Simulation summary

1. orthorhombic Cd₂PO₄F in Pnnm, #58: DFT-HSE06 net magnetic moment μ 0.00 μB per atom
2. monoclinic Al₂Ga₂GeSb₂Te(301̄) slab in C2, #5: r2SCAN+rVV10 IP 5.01 eV
3. LaCuTe2 in P21/c: an optimally tuned hybrid with spin-orbit coupling computed E_gap 1.06 eV
4. YIn3Se6 in R3: DFT-r2SCAN net magnetic moment μ 0.00 μB per atom
5. orthorhombic Hf₃CTe in Cmcm, #63: DFT-r2SCAN computed E_gap 0.00 eV
6. tetragonal PdOsRe₃Ti₅(100) slab in P4/mmm, #123: DFT-r2SCAN surface energy per unit area 2.85 J/m²
7. monoclinic Hf₃GaGd₂N₃(201̄) slab in C2/m, #12: DFT-r2SCAN work function φ 3.56 eV
8. monoclinic V₄RbO₁₀ in C2/m, #12: DFT-r2SCAN crystal density 3.63 g/cm³, energy relative to competing phases 1 meV atom⁻¹, crystal binding energy relative to isolated atoms 5.74 eV per atom, total density of states (TDOS) at EF 0.15 per eV per atom
9. trigonal PdCo in P3̄m1, #164: DFT-r2SCAN incompressibility 187 GPa
10. monoclinic Al₅GaIn₅ScO₁₈ in Cm, #8, H interstitial: the study of a defect in DD-RSH-CAM (with r2SCAN's lattice and size correction) interstitial H donor level below the CBM (DD-RSH-CAM) 0.44 eV, defect acceptor level above the VBM (DD-RSH-CAM) 5.73 eV, depth of the deepest CTL from the closest band edge (DD-RSH-CAM functional) 0.44 eV, formation energy of interstitial H⁺ with the Fermi level at the valence band maximum (DD-RSH-CAM, H₂ gas reference) -3.77 eV
11. orthorhombic RuAsP in Pmn2₁, #31, elements: metals: DFT-r2SCAN formation energy of the most stable exchange antisite pair 5.74 eV
12. trigonal Au₄Ag₂Pd₃ in P31m, #157: DFT-r2SCAN heat of formation -0.08 eV per atom
13. tetragonal NaZnSiO₅B in I4, #79: DFT-HSE06 computed smallest direct gap 5.25 eV
14. BeCd7SnSi7As12P4 in P1: B3LYP heat of formation -0.20 eV per atom
15. Fe5Ga2Al in I4/mmm: DFT-r2SCAN crystal density 7.35 g/cm³, energy relative to competing phases 91 meV atom⁻¹, crystal binding energy relative to isolated atoms 4.15 eV per atom, total density of states (TDOS) at EF 0.56 per eV per atom
16. Hf26Nb2Mo4C19N13 in Pmmm: DFT-r2SCAN net magnetic moment μ 0.00 μB per atom